DFT results

* *CH2CO → *CHCO + *H over Co(0001): rev-vdW-DF2 (remark: not checked against measurements) reaction energy with each species adsorbed separately -0.52 eV
* clean NiSi(010) with adsorbed Si2Cl6, face indexed in Pnma with b the shortest axis, adsorbed as the whole molecule, 0.89 per square nanometre: r²SCAN+rVV10 (remark: not checked against measurements; the thin slab distorts; the surface is metastable, as it has a lower form; at best metastable, as a reacted form is lower in r2SCAN+rVV10) Ead (negative values indicate attraction to the surface) -0.79 eV